Calculated properties

- tetragonal HfSc$_{2}$Zn (P4/mmm): r2SCAN min. optical phonon freq. at Γ (imag. as negative) 108.9 1/cm
- Sc2SSe2 (Immm), at 1 GPa: PBEsol on HSE06 bands + spin-orbit coupling isotropic average of the electron mobility at T = 300 K 99.97 cm2/V·s, directionally averaged hole mobility at 300 K 155.9 cm2/V·s
- rhombohedral Cu$_{2}$MgSe$_{2}$ (R$\bar{3}$m): HSE06 lattice parameter along the a axis 3.962 Å, c-axis lattice parameter 20.09 Å, calculated density 5.641 g cm⁻³, average nearest-neighbor distance 2.505 Å
- monoclinic ordered Hf$_{0.5}$Zr$_{0.5}$S$_{2}$ (P2/m): HSE06+D3 cell volume per atom 23.2 A^3/atom
- tetragonal CCaSnY$_{2}$ (P4/mmm): PBEsol min. optical phonon freq. at Γ (imag. as negative) 98.16 1/cm
- orthorhombic AlGa$_{3}$N$_{2}$Sb$_{2}$ (Pmm2): HSE06 min. optical phonon freq. at Γ (imag. as negative) 44.57 1/cm
- SrCaI3Br (C2/m): rVV10 calculated E$_{gap}$ 3.44 eV
- trigonal BiLaMnO$_{6}$ (P312): r2SCAN (remark: not the ground state) m$_{e}$* 0.66 m₀